First-principles data

compound & system & method & remark & result \\
\hline
2×1 reconstruction of the clean Si(001) surface & reaction B2H6(g) → BH3* + BH3* (dissociative adsorption; the two halves go to opposite ends of two neighbouring dimers) at whichever two nearby dimer atoms give the lowest path (bare Si and bare Si), slab model with a 2.36 nm² lateral cell & transition-state theory on r2SCAN+rVV10 & this method missed its lab check on barriers & log10 k (s⁻¹) for barrier crossing starting from an intermediate, 800 °C 9.9; log10 k (s⁻¹) for barrier crossing starting from an intermediate, 1000 °C 10.5 \\
hydroxylated α-cristobalite SiO2(101) with 4.9 single silanols per nm² & reaction O-Zr(NMe2)3* + NH3 → O-Zr(NH2)(NMe2)2* + HNMe2 (co-reactant's ligand exchange; following O-H* + Zr(NMe2)4 → O-Zr(NMe2)3* + HNMe2; the grafted Zr is bonded to one O and one OH of the surface), slab model with a 1.63 nm² lateral cell & transition-state theory on ωB97M-V//r2SCAN+rVV10 with a CCSD(T) cluster correction & r2SCAN+rVV10 missed its lab check on barriers; a barrierless path may exist; a lower path may exist & log₁₀ of the first-order rate constant for reaction from the adsorbed state, in s⁻¹, at 300 °C 2.4; log₁₀ of the first-order rate constant for reaction from the adsorbed state, in s⁻¹, at 400 °C 3.8 \\
Si(001) 2×1 surface, H-terminated away from the reaction site, with one C atom immediately beneath the site & reaction Cl* + H* → HCl(g) (recombinative desorption) at neighbouring atoms of two dimers in one row (Si-Cl and Si-H), slab model with a 2.36 nm² lateral cell & transition-state theory on r2SCAN+rVV10 & this method missed its lab check on barriers; the products lie above the transition state; the saddle may be that of another motion & log10[k(400 °C)/s⁻¹] -9.2; log10[k(600 °C)/s⁻¹] -4.0; log10[k(800 °C)/s⁻¹] -0.6; log10[k(1000 °C)/s⁻¹] 1.6 \\
H-covered Si(001)-2×1, with one Ga atom as the first atom's partner in its dimer & reaction H* + H* → H2(g) (recombinative desorption) at neighbouring atoms of two dimers in one row (Si-H and Si-H), Ga not H-terminated, 2.36 nm² slab cell & transition-state theory on RPBE//r2SCAN+rVV10 & r2SCAN+rVV10 missed its lab check on barriers & log10[k(400 °C)/s⁻¹] -1.0; log10[k(600 °C)/s⁻¹] 2.6; log10[k(800 °C)/s⁻¹] 4.8; log10[k(1000 °C)/s⁻¹] 6.3 \\
clean GaN(0001)-2×2 with Ga adatoms & reaction PH3(g) → PH2* + H* (dissociative adsorption; PH2 goes to the Ga rest atom and H to the Ga adatom) at an adatom and the nearest rest atom (bare Ga and bare Ga), 1.05 nm² cell & transition-state theory on HSE06-D3(BJ)//r2SCAN+rVV10 & r2SCAN+rVV10 missed its lab check on barriers & log₁₀ of the first-order rate constant for reaction from the adsorbed state, in s⁻¹, at 700 °C 9.5; log₁₀ of the first-order rate constant for reaction from the adsorbed state, in s⁻¹, at 900 °C 10.1; log₁₀ of the first-order rate constant for reaction from the adsorbed state, in s⁻¹, at 1100 °C 10.5 \\
clean Si(001)-2×1, with one P atom in the nearest like top site that isn't bonded to the site & reaction SiH3CH3(g) → SiH2CH3* + H* (dissociative adsorption) at the two atoms of one dimer (bare Si and bare Si), 2.36 nm² cell & transition-state theory on r2SCAN+rVV10 & this method missed its lab check on barriers & log₁₀ of the first-order rate constant for reaction from the adsorbed state, in s⁻¹, at 800 °C 10.6; log₁₀ of the first-order rate constant for reaction from the adsorbed state, in s⁻¹, at 1000 °C 10.8 \\
otherwise clean Si(001)-2×1, with one Ge atom just under the site & reaction SiH2Cl* → SiH2* + Cl* (decomposition of an adsorbed fragment; the group's Cl moves to a surface Si atom that is three or more bonds from its site, and its Si atom bonds to a surface Si atom that is two bonds from its site) at the two atoms of one dimer (Si-SiH2Cl and Si-Cl), 2.36 nm² cell & transition-state theory on RPBE//r2SCAN+rVV10 & r2SCAN+rVV10 missed its lab check on barriers; a state with two lone dangling bonds may have a lower, spin-polarized form & log10[k(400 °C)/s⁻¹] 5.7; log10[k(600 °C)/s⁻¹] 7.1; log10[k(800 °C)/s⁻¹] 8.0; log10[k(1000 °C)/s⁻¹] 8.6 \\
hydroxylated α-Al2O3(0001) with 15.3 bridging OH/nm² & reaction O-H* + Hf(OtBu)4 → O-Hf(OtBu)3* + tBuOH (first ligand exchange), slab model with a 1.37 nm² lateral cell & transition-state theory on HSE06-D3(BJ)//r2SCAN+rVV10 & r2SCAN+rVV10 missed its lab check on barriers; crowded by its periodic images & log₁₀ of the first-order rate constant for reaction from the adsorbed state, in s⁻¹, at 100 °C 8.1; log₁₀ of the first-order rate constant for reaction from the adsorbed state, in s⁻¹, at 200 °C 9.1; log₁₀ of the first-order rate constant for reaction from the adsorbed state, in s⁻¹, at 300 °C 9.8; log₁₀ of the first-order rate constant for reaction from the adsorbed state, in s⁻¹, at 400 °C 10.2 \\
otherwise hydrogen-covered GaN (0001) face with a single Sc atom incorporated at the closest equivalent outermost-layer site not directly bonded to the reaction center & reaction NH2* + H* → NH3(g) (recombinative desorption) at two neighbouring top atoms (Ga-NH2 and Ga-H), 3/4 ML H, 1.05 nm² supercell & transition-state theory on rev-vdW-DF2//r2SCAN+rVV10 & r2SCAN+rVV10 missed its lab check on barriers; the products lie above the transition state; the surface rearranged as it relaxed & log10[k(700 °C)/s⁻¹] 3.1; log10[k(900 °C)/s⁻¹] 4.9; log10[k(1100 °C)/s⁻¹] 6.2 \\
clean wurtzite ZnO(10-10) surface & reaction HfCl3* → HfCl2* + Cl* (further dissociation; following HfCl4 → HfCl3* + Cl*; the grafted Hf is bonded to three O of the surface), slab model with a 1.34 nm² lateral cell & transition-state theory on HSE06-D3(BJ)//r2SCAN+rVV10 & not checked against measurements & log10[k(100 °C)/s⁻¹] 12.0 \\
hydroxylated monoclinic HfO2(001), with 7.6 bridging OH per nm² & reaction O-H* + Si2Cl6 → O-Si(SiCl3)Cl2* + HCl (first ligand exchange; SiCl3 = trichlorosilyl), 1.06 nm² cell & transition-state theory on HSE06-D3(BJ)//r2SCAN+rVV10 & r2SCAN+rVV10 missed its lab check on barriers; a higher saddle may lie on the way; a lower path may exist & log₁₀ of the first-order rate constant for reaction from the adsorbed state, in s⁻¹, at 100 °C -13.0; log₁₀ of the first-order rate constant for reaction from the adsorbed state, in s⁻¹, at 200 °C -7.4; log₁₀ of the first-order rate constant for reaction from the adsorbed state, in s⁻¹, at 300 °C -3.8; log₁₀ of the first-order rate constant for reaction from the adsorbed state, in s⁻¹, at 400 °C -1.3 \\
beta-Si3N4 (0001) surface, 6.0 NH2/nm² + 6.0 NH/nm² & reaction N-Hf(NH2)2(NMe2)* + NH3 → N-Hf(NH2)3* + HNMe2 (co-reactant's ligand exchange; following N-H* + Hf(NMe2)4 → N-Hf(NMe2)3* + HNMe2 and then N-Hf(NMe2)3* + NH3 → N-Hf(NH2)(NMe2)2* + HNMe2 and then N-Hf(NH2)(NMe2)2* + NH3 → N-Hf(NH2)2(NMe2)* + HNMe2; the grafted Hf is bonded to one N, one NH and one NH2 of the surface), slab model with a 1.50 nm² lateral cell & transition-state theory on ωB97M-V//r2SCAN+rVV10 & r2SCAN+rVV10 missed its lab check on barriers; the products lie above the transition state & log₁₀ of the first-order rate constant for reaction from the adsorbed state, in s⁻¹, at 300 °C 5.2; log₁₀ of the first-order rate constant for reaction from the adsorbed state, in s⁻¹, at 400 °C 6.4 \\
H-covered GaN(0001) & reaction H* + H* → H2(g) (recombinative desorption) at two neighbouring top atoms (In-H and Ga-H), H on three top atoms in four, 1.05 nm² cell & transition-state theory on r2SCAN+rVV10 & this method missed its lab check on barriers; the products lie above the transition state & log10[k(700 °C)/s⁻¹] 5.3; log10[k(900 °C)/s⁻¹] 6.7; log10[k(1100 °C)/s⁻¹] 7.6 \\
Ge(111) surface with each topmost Ge atom bonded to one F atom & etch step (*Ge)3GeF + HF(g) → (*Ge)2GeF2 + *GeH (HF breaking the Ge-Ge back bond), simulation box with 1.25 nm² in-plane area & transition-state theory on HSE06-D3(BJ)//r2SCAN+rVV10 with a ωB97M-V cluster correction & r2SCAN+rVV10 missed its lab check on barriers & base-10 logarithm of the first-order rate constant in s⁻¹ for reaction of the adsorbed reactant at 25 °C -20.8; base-10 logarithm of the first-order rate constant in s⁻¹ for reaction of the adsorbed reactant at 250 °C -6.5 \\
bare monoclinic ZrO2(-111) & reaction HfCl4 → HfCl3* + Cl* (dissociative adsorption), 1.33 nm² cell & transition-state theory on HSE06-D3(BJ)//r2SCAN+rVV10 & r2SCAN+rVV10 missed its lab check on barriers; a lower path may exist & log₁₀ of the first-order rate constant for reaction from the adsorbed state, in s⁻¹, at 100 °C 1.6; log₁₀ of the first-order rate constant for reaction from the adsorbed state, in s⁻¹, at 200 °C 3.9; log₁₀ of the first-order rate constant for reaction from the adsorbed state, in s⁻¹, at 300 °C 5.4; log₁₀ of the first-order rate constant for reaction from the adsorbed state, in s⁻¹, at 400 °C 6.4 \\
β-Ga2O3(010) without adsorbates & reaction HfCl4 → HfCl3* + Cl* (dissociative adsorption), slab model with a 1.37 nm² lateral cell & transition-state theory on RPBE//r2SCAN+rVV10 & r2SCAN+rVV10 missed its lab check on barriers & log₁₀ of the first-order rate constant for reaction from the adsorbed state, in s⁻¹, at 100 °C 10.6; log₁₀ of the first-order rate constant for reaction from the adsorbed state, in s⁻¹, at 200 °C 11.0; log₁₀ of the first-order rate constant for reaction from the adsorbed state, in s⁻¹, at 300 °C 11.2; log₁₀ of the first-order rate constant for reaction from the adsorbed state, in s⁻¹, at 400 °C 11.4 \\